Within hybrid DFT (HSE06), Ga4NPAs2 in I-42m, tetragonal is found to have a theoretical bandgap of 1.01 eV.